DFT results

HSE run on BaSr₄O₅ (R3̄m) finished: calculated band gap = 4.21 eV
r2SCAN+rVV10 run on CdI2-type SiS₂ finished: shear modulus = 33 GPa, Young's modulus = 79 GPa